reaction Si3H8* → SiH3SiHSiH3* + H* on Si-terminated PtSi(011) (axes b < a < c) precovered with 3.8 CH2CHCH2 per nm², 1.58 nm² cell
functional: harmonic transition-state theory on RPBE//rev-vdW-DF2
log10 of the backward rate constant in s⁻¹ (300 °C, per site at unit coverages): -6.5
log10 of the reaction probability per collision from the gas (300 °C, if the layer doesn't block it): -26.8

amorphous oxide of Ga and Zn in the atomic ratio 1:2, Zn atom (bonded to 4 O; 3.72 Å from the defect) at an O vacancy (charge +2; the missing O was bonded to 4 Zn; nearest metals Zn at 2.2 Å, Zn at 2.6 Å, Zn at 2.8 Å, Ga at 3.1 Å and Zn at 3.3 Å)
functional: r²SCAN
remark: not checked against measurements; a learned potential made the glass; includes a lasting rearrangement of the glass; without the cell's charged background, about 0.2 eV higher per unit of positive charge; with the core hole its sign may differ
initial-state Zn 1s binding-energy shift (relative to its element's mean in the defect-free film): -0.06 eV
initial-state Zn 1s binding-energy shift (relative to the same atom without the defect): 0.01 eV

θ-Al2O3 [C2/m], Hf on Al's site next to interstitial H, charge 0, Cs symmetry, local vibrational mode: the 3rd highest of 3
functional: PBEsol at r2SCAN's lattice
harmonic wavenumber (100-site cell, one k-point): 1309 cm-1

ZrSiO4 [I41/amd], interstitial Mo
functional: r²SCAN
Bader charge of the Mo atom (defect charge -2): 0.22 e

F_O in a-InGaZnO4, at an O site originally bonded to Zn at 1.91 Å, In at 2.09 Å, In at 2.18 Å, In at 2.27 Å
functional: HSE06 (relaxed in HSE06)
remark: a learned potential made the glass; not checked against measurements; one site in one model
Fermi level, counted upwards from the conduction band minimum, at which the ion takes two electrons and parts into a neutral O vacancy and a distant ion (charge +1): 0.20 eV

antiparallel bilayer of H-WTe2 on SnS2 in AbC CbC stacking, sites lettered from the bottom, anions in capitals, strained to a common lattice
functional: rev-vdW-DF2
remark: not checked against measurements; rough, as the gap is nearly or fully closed; sensitive to the choice of valence shells
energy relative to AbC AcA stacking: 94.77 meV per unit cell
interlayer spacing between the facing atomic planes: 3.848 Å

α-cristobalite SiO2(101) with 4.9 Si-CH3 per nm², etch step (*O)3Si(CH3) + HF(g) + HF(g) → (*O)2SiF(CH3) + *OH + HF(g) (HF breaking the Si-O back bond, with a second HF as the proton's relay), 1.63 nm² cell
functional: HSE06-D3(BJ)//r2SCAN+rVV10
remark: not checked against measurements; a better way to the gas may need less
desorption energy of the gaseous product: 0.16 eV

amorphous As2Se3, reaction As-As + HCl → As-Cl + H-As of one molecule with one As-As bond, at one 2.52 Å bond picked as typical, with the attacked As bonded to 2 Se and 1 As, and the leaving As to 2 Se and 1 As at angles of 93° and 106° to the bond
functional: r2SCAN on r2SCAN+rVV10 geometries
remark: not checked against measurements; a learned potential made the glass
energy of the molecule beside the bond before it reacts (relative to the free gas and the empty glass): 0.02 eV

slab model of the orthorhombic Pca21 HfO2 (011) surface (free-standing, 8 cation layers), polar axis c, 1×2 cell, with 3 × (F⁻ added on the positive face and O replaced by F on the negative face) per 74 Å² cell
functional: r2SCAN on r2SCAN+rVV10 geometries
remark: not checked against measurements; includes the effect of the field from its faces' net charge; the bare film is only metastable; it may have no barrier to the lower form; only metastable
energy change from the bare film (per pair of charges put on the faces, taking up HF and giving off H2O, negative if favorable): -3.396 eV

single Cs atom on freestanding 1H-MoSe2 monolayer with two adjacent Se column vacancies (four Se atoms missing)
functional: r2SCAN+rVV10
remark: not checked against measurements
barrier to pass through the sheet from where it lands: 2.92 eV

C [Fd-3m], substitutional nickel dopant (Ni(C)), charge 0, spin 1, about C3v symmetry, nucleus: C with 4 C at 1.51 to 1.55 Å, 2.61 Å from the atom with the most spin, mean of 3 alike
functional: DD-PBE0 on HSE06 geometries
isotropic ¹³C hyperfine coupling a: 3.70 MHz
axial ¹³C hyperfine coupling b (A∥ = a + 2b): 0.88 MHz
net spin on the atom (in its Voronoi cell): 0.010 electrons

(11-20)-oriented α-AlF3, reaction AlBr3* → Al vacancy + AlBr3(g) at a top Al atom (originally bonded to 5 F), 1.39 nm² cell
functional: r2SCAN+rVV10
remark: not checked against measurements; a state may be metastable
desorption energy of the etch product: 3.24 eV

reaction SiCl* → Cl* + Si* on Si-terminated NbSi2(10-12) precovered with 3.9 N per nm², 1.53 nm² cell
functional: optB88-vdW//rev-vdW-DF2
remark: the same calculation in rev-vdW-DF2 missed its lab check on clean surfaces' barriers; the layer has a lower arrangement that the search missed; the surface itself rearranges; the search may have missed a lower arrangement of the layer
energy of the transition state less that on the clean surface, both relative to the gas: -0.05 eV

polar o-HfO2 with 6.25% of the cations replaced by Y and 1.56% of the O sites left vacant as compensation, (111) film at -2% biaxial strain, one quasi-random Hf30Y2O63 cell, lowest unconstrained path found for polarization reversal in 32 formula units
functional: DFT-LDA
remark: not checked against measurements
switching barrier: 35.6 meV per formula unit

Si(100)-(2×1) with the dangling bond of every dimer atom saturated by one F, surface Si atom (bonded to F and 2 Si, and to O of the adsorbate; 1.4 Å below the adsorbate-free surface's top heavy atom; one of 3 alike) beside reacted RuO4 (split into O2Ru (on Si) and 2 × O (on Si)), coverage 0.85 per nm²
functional: PBEsol ΔSCF on r2SCAN+rVV10 geometries
remark: its lab check passed, but had no case like this; other products may be lower
core-level Si 2p3/2 binding energy (from the vacuum level of the adsorbate-free surface, calibrated to one measured line): 107.34 eV
core-level Si 2p3/2 binding-energy shift (relative to the substrate's own line): 1.70 eV

c-BN, nitrogen-on-boron antisite defect (N(B)), net spin 1 μB at charge -1 and 0 μB at charge -2, in a metastable form at charge -2
functional: DD-r2SCAN
remark: such values missed their lab check
relaxation energy (charge -1, from the geometry of charge -2): 0.79 eV
Huang Rhys factor (charge -1, from the geometry of charge -2): 8.2
effective phonon energy (charge -1, along the -1/-2 configuration coordinate): 88 meV
relaxation energy (charge -2, from the geometry of charge -1): 0.93 eV
Huang Rhys factor (charge -2, from the geometry of charge -1): 9.3
effective phonon energy (charge -2, along the -1/-2 configuration coordinate): 93 meV